wurtzite ZnO (space group P63mc), on the r2SCAN structure by G0W0 from PBE => computed energy gap 2.82 eV [experimental value: band gap = 3.37 eV (300 K)]
Au2 Cu2 Si1 (space group Fmm2, #42) by r2SCAN meta-GGA => quadrupole asymmetry parameter for copper 0.24, EFG tensor eigenvalue Vzz for Au 12.6 ×10²¹ V/m², quadrupole asymmetry parameter for gold 0.38
trigonal Ge₂Sb₂Te₅ by r²SCAN with spin–orbit coupling (remark: The undoped crystal's own electrons and holes change the coefficient by 10 μV/K or more up to 10¹⁹ per cm³ at 300 K, up to 10²⁰ at 600 K and up to 10²⁰ at 900 K, and the second set's often at heavier doping and lower temperature too. Those values, of which some even have their sign reversed, hang on the gap, and on giving electrons and holes the same relaxation time. r2SCAN usually makes a gap too narrow) => undoped a-axis Seebeck coefficient at 600 K 15 μV K⁻¹, undoped a-axis Seebeck coefficient at 900 K -8 μV K⁻¹, undoped c-axis Seebeck coefficient at 600 K 9 μV K⁻¹, undoped c-axis Seebeck coefficient at 900 K -16 μV K⁻¹
Sc4Ag3Au2 (space group P-3m1), 197Au Mössbauer spectrum by r2SCAN meta-GGA => Au quadrupole splitting 1.31 mm/s, EFG tensor eigenvalue Vzz for Au 12.3 ×10²¹ V/m², quadrupole asymmetry parameter for gold 0.00
Ca4 Rh1 Sn1 (space group C2/c, #15) by r2SCAN meta-GGA => net spin moment 0.00 Bohr magnetons per atom
Au2 Ba1 O16 S4 (space group C2/m, #12) by r2SCAN meta-GGA => √⟨u_a²⟩ of Ba at 298 K 0.138 Å, square root of the b-axis mean-square displacement of Ba at 298 K 0.110 Å, rms thermal displacement of Ba atoms parallel to c at 298 K 0.134 Å, √⟨u_a²⟩ of Au at 298 K 0.141 Å, square root of the b-axis mean-square displacement of Au at 298 K 0.090 Å, rms thermal displacement of Au atoms parallel to c at 298 K 0.139 Å
O25 Ta9 V1 (space group I4̄, #82) by r2SCAN meta-GGA => hole Fröhlich coupling constant 6.22
orthorhombic SiAs₂ by r²SCAN+rVV10 and r²SCAN => electron polaron effective mass 0.30 mₑ
K2ZrSi3O9 (space group P63/m), V on Zr's site by r²SCAN with HSE06 band edges => (+1/0) thermodynamic transition level above the valence band edge 2.48 eV, (+1/0) thermodynamic transition level below the conduction band edge 4.20 eV, (0/-1) thermodynamic transition level above the valence band edge 3.93 eV, (0/-1) thermodynamic transition level below the conduction band edge 2.75 eV, (-1/-2) thermodynamic transition level above the valence band edge 6.06 eV, (-1/-2) thermodynamic transition level below the conduction band edge 0.62 eV
B27 TiSi by r²SCANh => formation energy per atom -0.81 eV atom⁻¹ [experimental value: formation enthalpy = -39.2 kcal/mol, or -0.85 eV/atom (298 K)]
HgAsP (space group C2) by r²SCAN+rVV10 => arithmetic mean of the phonon frequencies 153 cm-1, Debye temperature from the mean phonon frequency 294 K, largest phonon band gap 92 cm-1, zero-point energy 28.5 meV atom⁻¹, constant-volume specific heat capacity at 298 K 0.228 J g⁻¹ K⁻¹
Al1 Ca2 S5 Sc1 (space group Cmc2₁, #36) by r2SCAN meta-GGA => √⟨u_a²⟩ of Ca at 298 K 0.092 Å, square root of the b-axis mean-square displacement of Ca at 298 K 0.124 Å, rms thermal displacement of Ca atoms parallel to c at 298 K 0.126 Å, √⟨u_a²⟩ of Sc at 298 K 0.081 Å, square root of the b-axis mean-square displacement of Sc at 298 K 0.088 Å, rms thermal displacement of Sc atoms parallel to c at 298 K 0.097 Å
Fe1 Pd1 Pt1 (space group C2/c, #15) by r2SCAN meta-GGA => EFG tensor eigenvalue Vzz for Pt 5.30 ×10²¹ V/m², quadrupole asymmetry parameter for platinum 0.98
B2 Ge2 O5 (space group P1, #1) by r2SCAN meta-GGA => √⟨u_a²⟩ of Ge at 298 K 0.095 Å, square root of the b-axis mean-square displacement of Ge at 298 K 0.096 Å, rms thermal displacement of Ge atoms parallel to c at 298 K 0.085 Å, √⟨u_a²⟩ of B at 298 K 0.087 Å, square root of the b-axis mean-square displacement of B at 298 K 0.090 Å, rms thermal displacement of B atoms parallel to c at 298 K 0.075 Å
V2FeGe (space group P21/m) by r²SCAN with spin–orbit coupling => local orbital moment on Fe for spin quantisation along the c axis 0.051 μ_B, orbital magnetic moment of iron with spins along the b axis 0.047 μ_B
BaCa2Pt7B2 (space group R-3m) by r2SCAN meta-GGA => abs(CQ) for B 0.074 MHz, highest nuclear quadrupole resonance frequency of boron 0.037 MHz
ZrCo4Si2 (space group P42/mnm) by r²SCAN with spin–orbit coupling => local orbital moment on Zr for spin quantisation along the c axis 0.018 μ_B, orbital magnetic moment of zirconium with spins along the a axis 0.009 μ_B
Cl7 Se1 Ti3 (space group P3, #143) by r²SCAN+U+rVV10 => square root of the per-axis mean-square displacement (MSD) of Ti at 298 K 0.113 Å, square root of the per-axis mean-square displacement (MSD) of Se at 298 K 0.109 Å, square root of the per-axis mean-square displacement (MSD) of Cl at 298 K 0.126 Å
As2 Fe3 O16 (space group P1̄, #2) by r²SCAN+U => mean atomic volume 12.3 Å^3/atom
Rb3AuF8 (space group P63mc), 197Au Mössbauer spectrum by r2SCAN meta-GGA => Au quadrupole splitting -0.08 mm/s, EFG tensor eigenvalue Vzz for Au -0.76 ×10²¹ V/m², quadrupole asymmetry parameter for gold 0.00
Au2 Ni1 Pt1 (space group P4mm, #99) by r²SCAN with spin–orbit coupling => magnetocrystalline anisotropy K -0.11 MJ/m³, E_MAE -0.044 meV per magnetic atom
NbSeCl3 (space group P2/c) by r²SCAN with spin–orbit coupling (remark: The undoped crystal's own electrons and holes change the coefficient by 10 μV/K or more up to 10¹⁹ per cm³ at 900 K, and the second set's often at heavier doping and lower temperature too. Those values hang on the gap, and on giving electrons and holes the same relaxation time. r2SCAN usually makes a gap too narrow. HSE06 gives these bands a gap of 1.81 eV) => Seebeck coefficient α at 600 K without doping -91 μV K⁻¹, Seebeck coefficient α at 900 K without doping -86 μV K⁻¹
Nb2 O9 Sr4 (space group P6₃/m, #176), electrons as charge carriers by HSE06 with spin–orbit coupling => max. power factor/τ (T = 900 K) 8.6 ×10¹⁰ W/(m K² s)
Ba1 In2 Se4 (space group Fddd, #70), In_{Se} center, site 32h at 0.02 0.09 0.75 by r²SCAN+rVV10 with HSE06 band edges (remark: further charges may be stable) => Franck–Condon shift for electron capture at charge +2 0.46 eV
Bi1 O1 S1 (space group I4/mmm, #139) by r²SCAN+rVV10 and r²SCAN => electron polaron effective mass 0.44 mₑ
Al1 Ga3 P4 (space group I4̄2m, #121), Gaᵢ center by HSE06 hybrid DFT => (+3/+1) thermodynamic transition level above the valence band edge 0.73 eV, (+3/+1) thermodynamic transition level below the conduction band edge 1.55 eV
Cu1 Pd2 Rh1 (space group P4/mmm, #123) by r²SCAN with spin–orbit coupling => local orbital moment on Rh for spin quantisation along the c axis 0.103 μ_B, local orbital moment on Pd for spin quantisation along the c axis 0.037 μ_B, local orbital moment on Cu for spin quantisation along the c axis 0.002 μ_B, orbital magnetic moment of rhodium with spins along [110] 0.101 μ_B, orbital magnetic moment of palladium with spins along [110] 0.033 μ_B, orbital magnetic moment of copper with spins along [110] 0.002 μ_B
titanite-type CaAlTaO₅, W_{Ta} center, in the growth that favours it most by r²SCAN with HSE06 band edges (remark: further charges may be stable) => defect formation energy of the +1 charge state for EF at the valence band edge -3.09 eV, defect formation energy of the 0 charge state for EF at the valence band edge 0.95 eV, defect formation energy of the -1 charge state for EF at the valence band edge 5.61 eV, defect formation energy of the -2 charge state for EF at the valence band edge 10.91 eV, defect formation energy of the -3 charge state for EF at the valence band edge 17.24 eV
Br5 Li2 Mn1 (space group Cm, #8) by r²SCAN+U+rVV10 shifted to the HSE06 gap => absorption coefficient at 589 nm from direct transitions 17 per μm
Ge3 S14 Y6 (space group P3, #143), electrons as charge carriers by r²SCAN with spin–orbit coupling => absolute Seebeck coefficient S(T = 300 K) at doping level N = 1e+21 cm⁻³ -42 μV K⁻¹
Cd1 Mg2 O4 Zn1 (space group I4̄2m, #121), vanadium replacing Mg by r²SCAN with HSE06 band edges (remark: further charges may be stable) => (+3/+2) thermodynamic transition level above the valence band edge 1.22 eV, (+3/+2) thermodynamic transition level below the conduction band edge 1.77 eV, (+2/+1) thermodynamic transition level above the valence band edge 2.13 eV, (+2/+1) thermodynamic transition level below the conduction band edge 0.86 eV
trigonal Y₂O₂S, Gd_{Y} center by r²SCAN with HSE06 band edges (remark: 4f levels left out) => (0/-1) thermodynamic transition level above the valence band edge 4.11 eV, (0/-1) thermodynamic transition level below the conduction band edge 0.03 eV